| Crystal | Symmetry | System | experiment | Method | Lattice parameter along the a axis [Å] | c-axis lattice parameter [Å] | Calculated density [g/cm³] | ⟨d_NN⟩ [Å] |
|---|---|---|---|---|---|---|---|---|
| diiron silicide | P-3m1 | no spin | Fe2Si (hexagonal, P-3m1): a = 4.052 Å; Fe2Si (phase not stated): density 7 g/cm³ | GGA-PBEsol | 3.861 | 4.754 | 7.562 | 2.342 |